With MS0, we obtain for Ti4NiPt3Ge4 (P-43m) an E_f of -0.95 eV per atom.
Calculations on Zr2CuSn (P4/mmm) (on the lattice of Ti2CuSn) with LAK yield a DOS within ~0.2 eV of E_F of 0.750 states/eV per atom.